Simulation summary

compound; case; theory; remark; a_iso (73Ge, atom with the most spin, q = -1) [MHz]
P on Ge's site with added H near the interface of GeO2 on Ge(001); 3.6 Å into the Ge from interface 1; HSE06; "one site in one model; the passivant doesn't stay bonded at the defect; this method missed its lab check"; -316.8